Calculated properties

transition-state theory on r2SCAN+rVV10 gives the reaction O-Si(OEt)3* + H2 → O-SiH(OEt)2* + EtOH (co-reactant's ligand exchange; following O-H* + Si(OEt)4 → O-Si(OEt)3* + EtOH; the grafted Si is bonded to one O of the surface) on α-cristobalite SiO2(101) with 4.9 single silanols per nm² (1.63 nm² cell) (remark: this method missed its lab check on barriers) a log10 of the barrier-crossing rate in s⁻¹ per vacant site from the gas phase at 100 °C and 1 Torr of -23.7, a log10 of the barrier-crossing rate in s⁻¹ per vacant site from the gas phase at 200 °C and 1 Torr of -17.9, a log10 of the barrier-crossing rate in s⁻¹ per vacant site from the gas phase at 300 °C and 1 Torr of -14.1 and a log10 of the barrier-crossing rate in s⁻¹ per vacant site from the gas phase at 400 °C and 1 Torr of -11.4.

transition-state theory on ωB97M-V//r2SCAN+rVV10 gives the etch step (*Ge)2GeF2 + Cl2(g) → (*Ge)GeClF2 + *GeCl (Cl2 breaking the Ge-Ge back bond; once the site has reacted with 1 F2) on Ge(111):F with one F per top Ge (in-plane supercell area: 1.25 nm2) (remark: r2SCAN+rVV10 missed its lab check on barriers; a lower path may exist; an adsorbed atom starts beneath the surface; its electronic state is in doubt) a log10 r (r in s⁻¹ per free site) from the gas phase at 1 Torr, 25 °C of -18.9, a log10 r (r in s⁻¹ per free site) from the gas phase at 1 Torr, 250 °C of -9.7, a log10 r (r in s⁻¹ per free site) from the gas phase at 1 Torr, 600 °C of -4.7, a common logarithm of the elementary-step rate constant in s⁻¹ at 25 °C, referenced to the adsorbed state of -12.3 and a common logarithm of the elementary-step rate constant in s⁻¹ at 250 °C, referenced to the adsorbed state of -1.8.